Computed values

We ran GGA-PBEsol on a silver dopant on a zinc site (site 2 of 3) in Ca5Zn3 (No. 69) (1 in 12) and found that its near-Fermi-level density of states (DOS, window half-width ≈ 0.4 eV) is 0.891 states/eV per atom. When ZrSc2Pt3Zn3 (No. 38) is calculated with LDA, the near-Fermi-level density of states (DOS, window half-width ≈ 0.4 eV) is 0.671 states/eV per atom and the ScPtZn–ZrPtZn mixing energy (P-62m endmembers as reference) is 3.223 meV per atom. We ran r2SCAN+D3(BJ) on neutral interstitial oxygen in W4MoO12 (No. 139) (34-atom cell) and found that its near-Fermi-level density of states (DOS, window half-width ≈ 0.4 eV) is 0.306 states/eV per atom, its spin polarization around the Fermi energy is -12.58 % and its maximum local spin moment is 1.165 μ_B. When the neutral manganese vacancy in Nb2CrMn (No. 123) (32-atom cell) is calculated with r²SCAN, the near-Fermi-level density of states (DOS, window half-width ≈ 0.4 eV) is 0.788 states/eV per atom. We ran r2SCAN+SOC on W substituting for Mo (next to 3 Mo, 1 Ti and 12 V) in TiV8Mo3 (P3m1) (1 in 9) and found that its near-Fermi-level density of states (DOS, window half-width ≈ 0.4 eV) is 0.721 states/eV per atom. When Y6PSb5 (C2/m) is calculated with GGA-PBEsol, the near-Fermi-level density of states (DOS, window half-width ≈ 0.4 eV) is 0.180 states/eV per atom. When a neutral carbon interstitial defect in Hf5ZrN6 (No. 8) (36-atom cell) is calculated with HSE12s, the near-Fermi-level density of states (DOS, window half-width ≈ 0.4 eV) is 0.197 states/eV per atom. We ran r2SCAN+rVV10 on FeOsAl4 (Pmc21) and found that its near-Fermi-level density of states (DOS, window half-width ≈ 0.4 eV) is 0.418 states/eV per atom, its spin polarization around the Fermi energy is 15.31 % and its maximum local spin moment is 1.524 μ_B. We ran GGA-PBEsol on a neutral S vacancy (site 3 of 4) in Ag2FeSiS4 (Pc) (32-atom cell) and found that its near-Fermi-level density of states (DOS, window half-width ≈ 0.4 eV) is 0.351 states/eV per atom, its spin polarization around the Fermi energy is -91.92 %, its net magnetic moment of the simulation cell (spin only) is 16 μ_B and its maximum local spin moment is 3.167 μ_B. We ran optB88-vdW on HfTi5Nb2N8 (No. 139) and found that its near-Fermi-level density of states (DOS, window half-width ≈ 0.4 eV) is 0.442 states/eV per atom. When a neutral magnesium antisite on the bismuth site in Mg2Pd4AuBi (No. 166) (32-atom cell) is calculated with vdW-DF-cx, the near-Fermi-level density of states (DOS, window half-width ≈ 0.4 eV) is 0.403 states/eV per atom. When a neutral Ge vacancy (site 3 of 5) in SnGe3 (C2) (36-atom cell) is calculated with r²SCAN, the near-Fermi-level density of states (DOS, window half-width ≈ 0.4 eV) is 0.188 states/eV per atom. When the neutral iron vacancy in Fe3Ge (No. 223) (32-atom cell) is calculated with r²SCAN, the near-Fermi-level density of states (DOS, window half-width ≈ 0.4 eV) is 0.511 states/eV per atom, the spin polarization around the Fermi energy is -40.14 %, the net magnetic moment of the simulation cell (spin only) is 61.83 μ_B and the maximum local spin moment is 2.963 μ_B. When a neutral scandium antisite on the gallium site in Sc4AgZnGa2 (No. 166) (32-atom cell) is calculated with r²SCAN, the near-Fermi-level density of states (DOS, window half-width ≈ 0.4 eV) is 0.848 states/eV per atom. We ran r²SCAN on a neutral Mo vacancy (site 2 of 2) in W3Mo4 (I4/mmm) (35-atom cell) and found that its near-Fermi-level density of states (DOS, window half-width ≈ 0.4 eV) is 0.534 states/eV per atom. When LaMnAl3 (No. 166) is calculated with GGA-PBEsol, the near-Fermi-level density of states (DOS, window half-width ≈ 0.4 eV) is 0.376 states/eV per atom.